## PtAl2 (platinum dialuminide) (space group Fm-3m), oxygen trapped by the platinum vacancy
RPBE on rescaled r2SCAN geometries results
remark: not checked against measurements; the lowest interstitial has a host atom off its site, which may take a high barrier to reach; in the undisturbed crystal it would dissolve less, bind to vacancies more strongly and perhaps move faster
log10 of the vacancy-to-host-atom ratio at which half of the oxygen is trapped at 100 °C: -23.0
log10 of the vacancy-to-host-atom ratio at which half of the oxygen is trapped at 400 °C: -12.8
log10 of the vacancy-to-host-atom ratio at which half of the oxygen is trapped at 800 °C: -8.1

## a regular Si-Si bond with added F near the interface of Si4O5N2 on Si(001), 0.1 Å into the amorphous Si4O5N2 from interface 2
HSE06 results
remark: one site in one model
total spin moment in charge state +1: 0.00 Bohr magnetons
shortest bond length of the F atom, to Si, charge state +1: 1.568 Å
IAO partial charge on F (charge state +1): -0.53 e

## rock salt ZnO with Y on 8.33% of the cation sites and compensating vacancies on 4.17% of the cation sites, stress-free, one quasi-random Zn42Y4O48 cell
r2SCAN results
remark: the same calculation in r2SCAN+rVV10 missed its lab check
ΔE vs. wurtzite (B4): 127.1 meV per formula unit

## HfSiO4 (hafnium silicate) (space group I41/amd), interstitial N, in the lowest-energy configuration along its migration path
PBEsol results
remark: not checked against measurements
relaxation volume of the defect with charge +3, electron chemical potential at the VBM: 8.2 Å^3
charge-state +3 relaxation volume, Fermi level pinned to the conduction band edge: 19.1 Å^3

## zincblende gallium phosphide (space group F-43m), As-on-Ga substitution, charge -1, spin 1/2, about C3v symmetry, nucleus: P with 4 Ga at 2.35 to 2.36 Å, 5.39 Å from the atom with the most spin, mean of 3 alike
HSE06 results
remark: the isotropic part lacks core polarization
³¹P HFC A_xx (principal value of smallest magnitude): 45.7 MHz
³¹P A-tensor principal component of second-largest magnitude: 47.0 MHz
³¹P principal hyperfine coupling constant (largest in magnitude): 55.8 MHz

## hexagonal gallium nitride, complex formed by a Ge-on-Ga substitution and a N monovacancy, μ_tot(q = +2) = 0 μB, μ_tot(q = +1) = 1 μB, q = +1 in a metastable atomic configuration
HSE06 + one-dimensional multiphonon theory results
remark: the pair isn't bound at some charges; from an extrapolated curve; such values missed their lab check badly, and real capture can be far faster
electron-capture cross section of the +2 charge state at room temperature, direct multiphonon process: 1.4e-13 cm²
electron-capture cross section of the +2 charge state at 150 K, direct multiphonon process: 2.6e-13 cm²
electron-capture cross section of the +2 charge state at 450 K, direct multiphonon process: 9.2e-14 cm²
electron capture coefficient C_n at room temperature by direct multiphonon capture, initial charge state +2: 3.6e-06 cm³/s
E_a of the electron capture cross section around 300 K, defect initially in charge state +2: -0.02 eV

## H interstitial in amorphous In-W-O (In:W = 14:1), averaged across sites
HSE06 (relaxed in HSE06) results
remark: a learned potential made the glass; not checked against measurements; leaves out levels buried in the valence band, so may be too shallow; some of its traps are shallow in r2SCAN, and may ionise in a larger cell
occupied Kohn–Sham defect level relative to the CBM, q = -1, hydroxyl beside two trapped electrons: -0.77 eV

## α-AlF3(11-20), ligand transfer F* + HI → I* + HF, which hands I to a top Al atom (originally bonded to 5 F), 1.39 nm^2 surface supercell
ωB97M-V//r2SCAN+rVV10 results
remark: not checked against measurements
energy of the most strongly bound state found relative to the separated reactants: -0.94 eV
energy change from the most tightly bound state found to the separated products: 1.25 eV

## amorphous Ga-Zn mixed oxide with a molar Ga-to-Zn ratio of 5:1, Ga atom (bonded to 5 O; 3.44 Å from the defect) at interstitial H (charge +1; as a hydroxyl; nearest metals Ga at 2.5 Å, Ga at 2.6 Å, Ga at 3.1 Å, Ga at 3.4 Å and Ga at 3.5 Å)
LAK on r2SCAN geometries results
remark: such values missed their lab check; a learned potential made the glass
⁷¹Ga quadrupolar coupling constant C_Q: 6.9 MHz

## bare Mo(110), ordered monolayer of the alcohol C4H10O (R-OH → RO* + ½ H2, R = butyl), 3.58 molecules per nm², 1 per cell
rev-vdW-DF2 results
number of tail bonds in the gauche conformation: 0 per cell
average number of bonds formed with the substrate: 3 per molecule
avg. bond length, adsorbate O to substrate Mo: 2.20 Å

## Si2N2O (disilicon dinitride oxide) (space group Cmc21), migration of the Be interstitial, path: the lowest for long-range travel along one line, charge +2
PBEsol results
remark: a rival form or path lies close; not checked against measurements
lowest principal value of the elastic dipole difference, saddle point minus orientation-averaged ground state (positive = expansive): -22.6 eV
intermediate principal component of the activation elastic dipole, saddle point minus orientation-averaged ground state (positive if it expands the crystal): -15.1 eV
largest principal value of the saddle-point elastic dipole tensor relative to the orientationally averaged ground-state dipole tensor (positive for lattice expansion): -8.3 eV

## cleavage of the ring–SiH3 bond in cyclo[C(CH3)(SiH3)CHCHCHCH]*, giving (MeCp)* and SiH3*, on the (210) face of HfSi terminated by Si (axes b < c < a)
harmonic transition-state theory on r2SCAN+rVV10//rev-vdW-DF2 results
remark: the same calculation in rev-vdW-DF2 missed its lab check on barriers
log10(k_f/s⁻¹) at 200 °C: 9.5
log10(k_f/s⁻¹) at 300 °C: 10.2
log10(k_f/s⁻¹) at 400 °C: 10.6
log10 of the backward rate constant in site⁻¹ s⁻¹ at 300 °C and unit coverages: 3.0
log10 of the reactive sticking coefficient at 300 °C: 0.0